compound  theory  remark  migration barrier of the S interstitial or interstitialcy [eV]
diffusion of sulfur atoms through the body-centred cubic molybdenum lattice  PBEsol  the same calculation in r2SCAN missed its lab check  0.27